DFT results

Within PBEsol, the (101) surface of CoNiSi4 (space group P4/mmm) (9.3 Å film) (remark: doubtful: it includes the strain energy of another functional's geometry) is found to have a specific surface energy of 1.52 J m⁻².